With DFT (r2SCAN), we obtain for molybdenum monophosphide (MoP) (Cmcm, orthorhombic) (at the lattice parameters of CrP) a ⟨dNN⟩ of 2.219 Å and a Mo-site bond length averaged over the 7 nearest neighbours of 2.401 Å.
Calculations on wurtzite ZnS (P63mc) (+4.5% shear strain between [0001] and [11-20]) with DFT (r2SCAN) yield a ⟨dNN⟩ of 2.328 Å, a d_min(S–first shell) of 2.328 Å and a longest S–neighbour distance in the first coordination sphere of 2.342 Å.
Calculations on SnGeSe4 (C2) (-3% uniaxial strain along [100], other dimensions held) with hybrid DFT (HSE06) yield a ⟨dNN⟩ of 2.390 Å, a d_min(Ge–first shell) of 2.358 Å and a longest Ge–neighbour distance in the first coordination sphere of 2.360 Å.
With DFT (r2SCAN), we obtain for ZnMnSn (P4/nmm, tetragonal) (at the lattice parameters of MgMnSn) a ⟨dNN⟩ of 2.881 Å and a Zn-site bond length averaged over the 9 nearest neighbours of 2.948 Å.
With DFT (r2SCAN), we obtain for wurtzite aluminium arsenide (P63mc, hexagonal) (-3.6% uniaxial deformation along [0001], cell otherwise fixed) a ⟨dNN⟩ of 2.415 Å, a d_min(As–first shell) of 2.415 Å and a longest As–neighbour distance in the first coordination sphere of 2.434 Å.
Calculations on HfPd5 (Cmmm) (on the lattice of VPd5) with DFT (r2SCAN) yield a ⟨dNN⟩ of 2.730 Å and a Hf-site bond length averaged over the 12 nearest neighbours of 2.742 Å.
Calculations on ordered GaP0.25As0.75 (I-42m, tetragonal) (at the lattice parameters of Al4PAs3) with DFT (r2SCAN) yield a ⟨dNN⟩ of 2.408 Å and a Ga-site bond length averaged over the 4 nearest neighbours of 2.436 Å.
Calculations on Nb2PbC (P63/mmc, hexagonal) (at the lattice parameters of Nb2GaC) with DFT (r2SCAN) yield a ⟨dNN⟩ of 2.325 Å and a Pb-site bond length averaged over the 12 nearest neighbours of 3.016 Å.
Calculations on SrAu2Si2 (I4/mmm, tetragonal) (at the lattice parameters of LaAu2Si2) with DFT (r2SCAN) yield a ⟨dNN⟩ of 2.645 Å and a Sr-site bond length averaged over the 16 nearest neighbours of 3.339 Å.
Calculations on Cu2ZnZrSe4 (I-42m, tetragonal) (+1.5% shear, axes [001] and [100]) with DFT (r2SCAN) yield a ⟨dNN⟩ of 2.444 Å, a d_min(Zr–first shell) of 2.558 Å and a longest Zr–neighbour distance in the first coordination sphere of 2.563 Å.
With DFT (r2SCAN), we obtain for sodium nickel dioxide (NaNiO2) (P21/c, monoclinic) (+4.5% shear, axes [100] and [010]) a ⟨dNN⟩ of 1.993 Å, a d_min(Ni–first shell) of 1.897 Å and a longest Ni–neighbour distance in the first coordination sphere of 2.127 Å.
With DFT (r2SCAN), we obtain for YMg3 (P63/mmc, hexagonal) (at the lattice parameters of YAl3) a ⟨dNN⟩ of 2.895 Å and a Mg-site bond length averaged over the 12 nearest neighbours of 3.026 Å.
Calculations on In2Al4P3As3 (P3m1, trigonal) (at the lattice parameters of Ga2Al4P3As3) with DFT (r2SCAN) yield a ⟨dNN⟩ of 2.368 Å and an In-site bond length averaged over the 4 nearest neighbours of 2.482 Å.
Calculations on Ru2AuAl3 (P4/mmm) (on the lattice of Ru2CuAl3) with DFT (r2SCAN) yield a ⟨dNN⟩ of 2.531 Å and an Au-site bond length averaged over the 14 nearest neighbours of 2.810 Å.
Calculations on AgGaSSe (C2/m, monoclinic) (at the lattice parameters of InGaSSe) with r2SCAN+rVV10 yield a ⟨dNN⟩ of 2.484 Å and an Ag-site bond length averaged over the 4 nearest neighbours of 2.627 Å.
Calculations on rubidium tetrafluorozincate (Rb2ZnF4) (I4/mmm, tetragonal) (at the lattice parameters of Rb2CdF4) with DFT (r2SCAN) yield a ⟨dNN⟩ of 2.305 Å and a Zn-site bond length averaged over the 6 nearest neighbours of 2.125 Å.